DFT results

According to r2SCAN meta-GGA, PdSr2TeO6 in No. 12 has a bulk-to-shear modulus ratio of 2.78, a speed of sound (longitudinal) of 5.44 km/s, a transverse speed of sound of 2.68 km/s, a mean sound velocity v_m of 3.01 km/s, a θ_D of 373 K and a minimum lattice contribution to the thermal conductivity of 1.0 W/(m K).

According to r2SCAN+U+rVV10, TiCl3 in No. 15 has a bulk-to-shear modulus ratio of 1.71, a speed of sound (longitudinal) of 3.52 km/s, a transverse speed of sound of 2.02 km/s, a mean sound velocity v_m of 2.24 km/s, a θ_D of 231 K and a minimum lattice contribution to the thermal conductivity of 0.50 W/(m K).

According to r2SCAN meta-GGA, PtRuNb2 in No. 123 (remark: metallic, and in good metals electrons carry most of the heat) has a bulk-to-shear modulus ratio of 2.65, a speed of sound (longitudinal) of 5.44 km/s, a transverse speed of sound of 2.73 km/s, a mean sound velocity v_m of 3.06 km/s, a θ_D of 362 K and a minimum lattice contribution to the thermal conductivity of 0.96 W/(m K).

At the r2SCAN meta-GGA level, Zn2Ag9Mg in No. 123 (remark: metallic, and in good metals electrons carry most of the heat) shows a bulk-to-shear modulus ratio of 3.40, a speed of sound (longitudinal) of 3.84 km/s, a transverse speed of sound of 1.76 km/s, a mean sound velocity v_m of 1.99 km/s, a θ_D of 231 K and a minimum lattice contribution to the thermal conductivity of 0.62 W/(m K).

At the r2SCAN+rVV10 level, C8H16O5Sn in No. 15 shows a bulk-to-shear modulus ratio of 2.53, a speed of sound (longitudinal) of 4.08 km/s, a transverse speed of sound of 2.07 km/s, a mean sound velocity v_m of 2.32 km/s, a θ_D of 334 K and a minimum lattice contribution to the thermal conductivity of 1.1 W/(m K).

At the r2SCAN meta-GGA level, WUB4 in No. 65 (remark: metallic, and in good metals electrons carry most of the heat) shows a bulk-to-shear modulus ratio of 1.17, a speed of sound (longitudinal) of 6.50 km/s, a transverse speed of sound of 4.10 km/s, a mean sound velocity v_m of 4.52 km/s, a θ_D of 612 K and a minimum lattice contribution to the thermal conductivity of 1.7 W/(m K).

At the r2SCAN meta-GGA level, IrGaSr3O7 in No. 8 (remark: metallic, and in good metals electrons carry most of the heat) shows a bulk-to-shear modulus ratio of 1.91, a speed of sound (longitudinal) of 5.64 km/s, a transverse speed of sound of 3.13 km/s, a mean sound velocity v_m of 3.49 km/s, a θ_D of 440 K and a minimum lattice contribution to the thermal conductivity of 1.2 W/(m K).

At the r2SCAN meta-GGA level, Cu2InAlSe3S in P1 shows a bulk-to-shear modulus ratio of 2.48, a speed of sound (longitudinal) of 4.60 km/s, a transverse speed of sound of 2.36 km/s, a mean sound velocity v_m of 2.64 km/s, a θ_D of 280 K and a minimum lattice contribution to the thermal conductivity of 0.66 W/(m K).

At the r2SCAN meta-GGA level, Y5GeS5 in C2/m (remark: metallic, and in good metals electrons carry most of the heat) shows a bulk-to-shear modulus ratio of 1.50, a speed of sound (longitudinal) of 5.71 km/s, a transverse speed of sound of 3.39 km/s, a mean sound velocity v_m of 3.76 km/s, a θ_D of 388 K and a minimum lattice contribution to the thermal conductivity of 0.84 W/(m K).

At the r2SCAN meta-GGA level, Al2FeNb in No. 123 (remark: metallic, and in good metals electrons carry most of the heat) shows a bulk-to-shear modulus ratio of 1.48, a speed of sound (longitudinal) of 6.88 km/s, a transverse speed of sound of 4.10 km/s, a mean sound velocity v_m of 4.54 km/s, a θ_D of 558 K and a minimum lattice contribution to the thermal conductivity of 1.4 W/(m K).

At the r2SCAN meta-GGA level, Ag2Zn3 in I4/mmm (remark: metallic, and in good metals electrons carry most of the heat) shows a bulk-to-shear modulus ratio of 4.31, a speed of sound (longitudinal) of 3.89 km/s, a transverse speed of sound of 1.64 km/s, a mean sound velocity v_m of 1.85 km/s, a θ_D of 222 K and a minimum lattice contribution to the thermal conductivity of 0.65 W/(m K).

According to r2SCAN meta-GGA, SrYAuSi3 in Fmmm (remark: metallic, and in good metals electrons carry most of the heat) has a bulk-to-shear modulus ratio of 1.53, a speed of sound (longitudinal) of 5.24 km/s, a transverse speed of sound of 3.10 km/s, a mean sound velocity v_m of 3.43 km/s, a θ_D of 368 K and a minimum lattice contribution to the thermal conductivity of 0.82 W/(m K).

According to r2SCAN meta-GGA, V3Ba5O12F apatite has a bulk-to-shear modulus ratio of 2.34, a speed of sound (longitudinal) of 4.69 km/s, a transverse speed of sound of 2.45 km/s, a mean sound velocity v_m of 2.74 km/s, a θ_D of 312 K and a minimum lattice contribution to the thermal conductivity of 0.78 W/(m K).

At the r2SCAN+rVV10 level, Bi2SrSe4 in No. 63 shows a bulk-to-shear modulus ratio of 2.40, a speed of sound (longitudinal) of 3.55 km/s, a transverse speed of sound of 1.84 km/s, a mean sound velocity v_m of 2.06 km/s, a θ_D of 199 K and a minimum lattice contribution to the thermal conductivity of 0.42 W/(m K).

At the r2SCAN meta-GGA level, ZnAuTi6 in No. 200 (remark: metallic, and in good metals electrons carry most of the heat) shows a bulk-to-shear modulus ratio of 1.89, a speed of sound (longitudinal) of 5.61 km/s, a transverse speed of sound of 3.13 km/s, a mean sound velocity v_m of 3.48 km/s, a θ_D of 409 K and a minimum lattice contribution to the thermal conductivity of 1.0 W/(m K).

According to r2SCAN meta-GGA, AlRhNiTi in No. 216 has a bulk-to-shear modulus ratio of 2.72, a speed of sound (longitudinal) of 6.28 km/s, a transverse speed of sound of 3.12 km/s, a mean sound velocity v_m of 3.50 km/s, a θ_D of 439 K and a minimum lattice contribution to the thermal conductivity of 1.2 W/(m K).

At the r2SCAN meta-GGA level, NbTaP in No. 62 (remark: metallic, and in good metals electrons carry most of the heat) shows a bulk-to-shear modulus ratio of 2.17, a speed of sound (longitudinal) of 5.70 km/s, a transverse speed of sound of 3.04 km/s, a mean sound velocity v_m of 3.40 km/s, a θ_D of 404 K and a minimum lattice contribution to the thermal conductivity of 1.0 W/(m K).

According to r2SCAN meta-GGA, BiSr2O4 in No. 55 (remark: metallic, and in good metals electrons carry most of the heat) has a bulk-to-shear modulus ratio of 2.07, a speed of sound (longitudinal) of 4.99 km/s, a transverse speed of sound of 2.71 km/s, a mean sound velocity v_m of 3.02 km/s, a θ_D of 356 K and a minimum lattice contribution to the thermal conductivity of 0.90 W/(m K).

At the r2SCAN meta-GGA level, LiPuO2(AsO4) in P-1 shows a bulk-to-shear modulus ratio of 2.38, a speed of sound (longitudinal) of 3.92 km/s, a transverse speed of sound of 2.04 km/s, a mean sound velocity v_m of 2.28 km/s, a θ_D of 280 K and a minimum lattice contribution to the thermal conductivity of 0.76 W/(m K).

According to r2SCAN+rVV10, Bi2Sr2S5 in No. 164 has a bulk-to-shear modulus ratio of 1.64, a speed of sound (longitudinal) of 3.74 km/s, a transverse speed of sound of 2.17 km/s, a mean sound velocity v_m of 2.41 km/s, a θ_D of 240 K and a minimum lattice contribution to the thermal conductivity of 0.50 W/(m K).

At the r2SCAN meta-GGA level, Ti6RhGa5 in Immm (remark: metallic, and in good metals electrons carry most of the heat) shows a bulk-to-shear modulus ratio of 2.02, a speed of sound (longitudinal) of 5.73 km/s, a transverse speed of sound of 3.13 km/s, a mean sound velocity v_m of 3.49 km/s, a θ_D of 418 K and a minimum lattice contribution to the thermal conductivity of 1.1 W/(m K).

At the r2SCAN meta-GGA level, Sc2Co2Zn in C2/c (remark: metallic, and in good metals electrons carry most of the heat) shows a bulk-to-shear modulus ratio of 2.88, a speed of sound (longitudinal) of 5.06 km/s, a transverse speed of sound of 2.46 km/s, a mean sound velocity v_m of 2.77 km/s, a θ_D of 329 K and a minimum lattice contribution to the thermal conductivity of 0.89 W/(m K).

At the r2SCAN meta-GGA level, Y4ZnIn3 in P4/mmm (remark: metallic, and in good metals electrons carry most of the heat) shows a bulk-to-shear modulus ratio of 1.83, a speed of sound (longitudinal) of 4.20 km/s, a transverse speed of sound of 2.36 km/s, a mean sound velocity v_m of 2.63 km/s, a θ_D of 266 K and a minimum lattice contribution to the thermal conductivity of 0.57 W/(m K).

At the r2SCAN meta-GGA level, InCuIrNb in No. 216 shows a bulk-to-shear modulus ratio of 6.31, a speed of sound (longitudinal) of 4.45 km/s, a transverse speed of sound of 1.61 km/s, a mean sound velocity v_m of 1.83 km/s, a θ_D of 216 K and a minimum lattice contribution to the thermal conductivity of 0.67 W/(m K).

According to r2SCAN+U, Ni2CsF6 in No. 227 (remark: metallic, and in good metals electrons carry most of the heat) has a bulk-to-shear modulus ratio of 2.06, a speed of sound (longitudinal) of 4.96 km/s, a transverse speed of sound of 2.70 km/s, a mean sound velocity v_m of 3.01 km/s, a θ_D of 367 K and a minimum lattice contribution to the thermal conductivity of 0.97 W/(m K).

At the r2SCAN meta-GGA level, Na6H5F in No. 12 shows a bulk-to-shear modulus ratio of 1.20, a speed of sound (longitudinal) of 5.95 km/s, a transverse speed of sound of 3.74 km/s, a mean sound velocity v_m of 4.12 km/s, a θ_D of 516 K and a minimum lattice contribution to the thermal conductivity of 1.3 W/(m K).

According to r2SCAN meta-GGA, ZnCuPdZr in No. 216 (remark: metallic, and in good metals electrons carry most of the heat) has a bulk-to-shear modulus ratio of 7.30, a speed of sound (longitudinal) of 4.43 km/s, a transverse speed of sound of 1.51 km/s, a mean sound velocity v_m of 1.72 km/s, a θ_D of 204 K and a minimum lattice contribution to the thermal conductivity of 0.66 W/(m K).

At the r2SCAN meta-GGA level, ZnPtAsO6 in P-31c (remark: metallic, and in good metals electrons carry most of the heat) shows a bulk-to-shear modulus ratio of 2.45, a speed of sound (longitudinal) of 5.74 km/s, a transverse speed of sound of 2.95 km/s, a mean sound velocity v_m of 3.30 km/s, a θ_D of 449 K and a minimum lattice contribution to the thermal conductivity of 1.4 W/(m K).

According to r2SCAN meta-GGA, YSiF7 in No. 4 has a bulk-to-shear modulus ratio of 1.65, a speed of sound (longitudinal) of 5.95 km/s, a transverse speed of sound of 3.44 km/s, a mean sound velocity v_m of 3.82 km/s, a θ_D of 492 K and a minimum lattice contribution to the thermal conductivity of 1.3 W/(m K).

At the r2SCAN+rVV10 level, In2SrP2 in No. 11 shows a bulk-to-shear modulus ratio of 1.56, a speed of sound (longitudinal) of 4.31 km/s, a transverse speed of sound of 2.54 km/s, a mean sound velocity v_m of 2.81 km/s, a θ_D of 283 K and a minimum lattice contribution to the thermal conductivity of 0.60 W/(m K).

According to r2SCAN+U, CrMnGeO6 in No. 102 has a bulk-to-shear modulus ratio of 2.00, a speed of sound (longitudinal) of 8.80 km/s, a transverse speed of sound of 4.82 km/s, a mean sound velocity v_m of 5.38 km/s, a θ_D of 760 K and a minimum lattice contribution to the thermal conductivity of 2.3 W/(m K).

At the r2SCAN meta-GGA level, Al2Ni5Si in No. 55 (remark: metallic, and in good metals electrons carry most of the heat) shows a bulk-to-shear modulus ratio of 2.83, a speed of sound (longitudinal) of 6.43 km/s, a transverse speed of sound of 3.15 km/s, a mean sound velocity v_m of 3.54 km/s, a θ_D of 473 K and a minimum lattice contribution to the thermal conductivity of 1.4 W/(m K).